We ran DFT-r2SCAN on a Zn atom (bonded to 4 O at 1.97 to 2.04 Å) in amorphous oxide of Ga and Zn in the atomic ratio 5:1 (defect-free, melt-quenched sample 6) (remark: such values missed their lab check; a learned potential made the glass) and found that its quadrupole coupling C_Q of ⁶⁷Zn is 15.9 MHz and its field-gradient asymmetry η is 0.50.
When an ordered monolayer of the thiol C4H10S (R-SH → RS* + H*, R = butyl, H* on a surface anion) on bare β-Ga2O3(010) (2.91 molecules/nm², 2 per cell) is calculated with rev-vdW-DF2 (remark: this kind of calculation missed its lab check), the monolayer thickness (from the uncoated surface's top atom to the molecules', not counting H) is 4.9 Å.
When a substrate-free ZrO2 film 6 cation layers thick, cut parallel to the (100) plane of the non-polar Pbcn crystal (Miller indices referred to a 5.0 × 5.6 × 5.2 Å cell, 1 HF adsorbed per 29 Å² surface cell on each side) is calculated with HSE06 on r²SCAN+rVV10 geometries (remark: not checked against measurements; the Pbcn crystal isn't quite a minimum; sensitive to the arrangement of H), the magnitude of the difference between its faces' vacuum levels is 0.00 eV.
We ran rev-vdW-DF2 on Rh in place of one Ti atom 4.5 Å below the Si-terminated C49-TiSi2(021) surface (axes a < c < b) (remark: the real surface would probably be partly covered by its own adatoms) and found that its height of Rh above the clean surface's top atoms is -4.41 Å, its displacement of Rh from the lattice site is 0.30 Å, its distance from Rh to the nearest Si is 2.46 Å, its Bader charge of Rh is -0.81 e and its largest displacement of a host atom is 0.09 Å.
We ran DFT-r2SCAN on mode I cleavage on (001) in silicon(IV) oxide (SiO2) [P42/mnm, no. 136] (rutile form, two Si–O-terminated surfaces, layer spacing at the cut 1.33 Å before cleavage) and found that its density of broken bonds is 22.8 per nm² and its longitudinal elastic stiffness along the plane's normal is 766 GPa.
We ran optB88-vdW//rev-vdW-DF2 on the reaction Si3H8* → SiH3SiH2* + SiH3* on Co/Si-terminated CoSi(100) precovered with 0.6 iPr-dad per nm² (1.56 nm² cell, iPr-dad: 1,4-diisopropyl-1,4-diazabutadiene) (remark: the same calculation in rev-vdW-DF2 missed its lab check on clean surfaces' barriers; the clean surface's value is doubtful; the clean surface's cell may differ in width) and found that its energy of the transition state less that on the clean surface, both relative to the gas is -0.09 eV.
When a single indium atom on the (0001) face of zirconium is calculated with transition-state theory on r²SCAN+rVV10 with PBEsol's prefactor (remark: this method missed its lab check on barriers; the slab's magnetism may be an artefact), the rate per path of hopping in the easiest direction (25 °C) is 2.4e+10 s⁻¹ and the rate per path of hopping in the easiest direction (100 °C) is 5.6e+10 s⁻¹.
When randomly placed Al vacancies in Al2La [Fd-3m] (5.9 per 100 lattice sites, or 9% of the Al sites, atoms at rest, averaged over directions) is calculated with LDA + Kubo-Greenwood on PBEsol geometries, the residual resistivity is 95.1 μΩ cm and the residual resistivity per defect concentration is 16 μΩ cm per % of sites.